Calculated properties

Compound, Space group, Case, Method, Remark, Result, measured
AlAs5Ga4, I-4, "neutral point defect Al_Ga, periodic cell with 30 atoms", HSE06@PBE, -, theoretical widest DOS gap near the Fermi level E_F 1.539 eV; theoretical occupied-unoccupied gap 1.539 eV, "Al0.2Ga0.8As (alloy, F-43m): band gap 1.7 eV (film, host layers of quantum well solar cell)"
IrLi2O6Re, R-3, -, MACE-MPA-0 (machine-learned potential), -, volume 10.3 Å^3/atom, -
Pt4GeSi, C2/m, -, PET-OMAD-S (machine-learned potential), without LO-TO splitting, highest-frequency Γ mode without LO–TO splitting 367 cm-1, -
sulvanite Cu3NbSe4, P-43m, "Re substituting for Nb, 1 in 4", PET-OMat-S (machine-learned potential), -, substitution energy 3.21 eV, -
Ge5Si, Imm2, "neutral point defect Ge_Si, biaxially strained by -0.75% in the (001) plane, cell of 54 atoms", r²SCAN, -, theoretical widest DOS gap near the Fermi level E_F 0.636 eV; theoretical occupied-unoccupied gap 0.636 eV, -
CoGa3Hf3Zn2, P-6, -, PET-OMat-S (machine-learned potential), -, ΔE_f -0.36 eV atom⁻¹, -
AlO2Rb, Pna2_1, -, SevenNet-0 (machine-learned potential), -, ΔE_f -2.57 eV atom⁻¹, -
Al3B5N8, Cm, -, r²SCAN, -, ΔE_f -1.14 eV atom⁻¹, -
NbWMo2S8, P1, "P substituting for S (site 6 of 8), 1 in 16", vdW-DF-C09, -, D(E) averaged from about 0.4 eV below to about 0.4 eV above E_F 0.297 states/eV per atom, -
η-AuSn4, Ccce, "(110) surface, 5.7 Å film", r²SCAN, doubtful, D(E) averaged from about 0.2 eV below to about 0.2 eV above E_F 0.390 states/eV per atom, -
Cu2Pt(11-20) surface, P-3m1, film 4.0 angstroms in thickness, PBE, -, surface energy 1.76 J/m^2, -
AsRe2S7Sn2, Cm, far configuration, PBE+D3(BJ), -, shortest As–As distance 4.730 angstrom, -
B2 CoFe(110) surface, -, film 8.0 angstroms in thickness, PBE, -, surface energy 2.31 J/m^2, -
Al3AsGa2P4, Cm, "point defect Zn_Al (site 2 of 3), sublattice concentration 1/9", LDA, doubtful: it includes the strain energy of another functional's geometry, substitution energy 1.38 eV, -
Al2CoCu(110) surface, P4/mmm, film 10.1 angstroms in thickness, r²SCAN, doubtful, spin polarization near the Fermi level -12.74 %, -
BaSn(001) surface, Cmcm, film 11.8 angstroms in thickness, SevenNet-l3i5 (machine-learned potential), -, surface energy 0.31 J/m^2, -
FeNi(11-20) surface, P-6m2, film 8.8 angstroms in thickness, vdW-DF-C09, -, magnetic moment 1.74 μB/atom, -
rock salt NZr(001) surface, -, film 18.2 angstroms in thickness, SevenNet-0 (machine-learned potential), -, surface energy 1.07 J/m^2, -
GeS4Sb2, R3m, "neutral point defect Ge_Sb (site 2 of 2), periodic cell with 28 atoms", rev-vdW-DF2, -, theoretical widest DOS gap near the Fermi level E_F 0.295 eV; theoretical occupied-unoccupied gap 0.000 eV, -
F8SnTi, Cmmm, -, MS2, doubtful: it includes the strain energy of another functional's geometry, ΔE_f -2.77 eV atom⁻¹, -
Au3Na3Sb2, R-3m, -, PET-MAD-S 1.6 (machine-learned potential), -, volume 25.2 Å^3/atom, -
Al6AsP3Sb2, C2, -, PBEsol, -, density ρ 3.368 g cm⁻³; mean nearest-neighbour distance 2.443 angstrom; lattice constant a 5.735 angstrom; b-axis length 17.18 angstrom; c-axis lattice parameter 5.735 angstrom; conventional unit-cell parameter β 90.01 degrees, -
MoO6W, P4cc, "point defect N_O (next to 1 W), sublattice concentration 1/24", r²SCAN, -, lattice constant a 5.211 angstrom; c-axis lattice parameter 8.031 angstrom; mean dopant–nearest-neighbour distance 1.810 angstrom; change in average atomic volume 0.497 %, -
CdMgO4Zn2, P3m1, -, MACE-MPA-0 (machine-learned potential), -, min. optical phonon freq. at Γ (imag. as negative) 51.78 cm-1, -
NiPt(10-10) surface, R-3m, film 5.5 angstroms in thickness, PBE, -, mean nearest-neighbour distance 2.535 angstrom; separation of the film's two opposite outermost atomic planes 4.638 angstrom; shortest interatomic distance 2.460 angstrom, -
SiC, P63/mmc, "(10-10) surface, 12.4 Å film", PBEsol, -, vacuum work function 5.95 eV, "SiC (phase not stated): work function 3.5 eV (effective Richardson value, thermionic emission)"
InLa3, Fm-3m, -, PET-MAD-S 1.6 (machine-learned potential), doubtful: the cell is unstable against strain in DFT, c11 37.90 GPa; c12 41.69 GPa; c44 11.64 GPa, -
Rb3Bi, P63/mmc, "(0001) surface, 11.6 Å film", PBE, -, CBM depth below vacuum 2.10 eV, -
CMo(10-10) surface, P6_3/mmc, film 10.0 angstroms in thickness, PET-OMat-S (machine-learned potential), -, surface energy 2.13 J/m^2, -
ScB7N8, Cm, "neutral N vacancy (site 7 of 8), 48-atom cell, from the pure elements", MACE-MPA-0 (machine-learned potential), doubtful: it includes the strain energy of another functional's geometry, formation energy E_f 6.41 eV, -
Br4CaCd, P2/m, "two-dimensional crystal, 3 layers thick", r2SCAN+D3(BJ)-ATM, -, CBM depth below vacuum 3.90 eV, -
AsBBa3O3, P6_3/mmc, "neutral point defect B_As, periodic cell with 32 atoms", PBE, doubtful, maximum site-projected spin moment 1.086 μ_B, -